1. ZrSnS2Se2 (space group Pm), I substituting for Se (next to 2 Sn and 1 Zr), 1 in 8: PBE+D3(BJ) energy of substitution -0.67 eV
2. wurtzite AlAs (space group #186), tellurium incorporated on the arsenic sublattice, sublattice concentration 1/24: r2SCAN+D4 (remark: doubtful: it includes the strain energy of another functional's geometry) energy of substitution 1.64 eV
3. tetragonal SrHfO3, phosphorus incorporated on the oxygen sublattice (6-fold site), sublattice concentration 1/18: PBEsol energy of substitution 7.69 eV
4. CaMgHf2P4 (space group #123), gold incorporated on the magnesium sublattice, sublattice concentration 1/8: PBE (remark: doubtful) energy of substitution 1.83 eV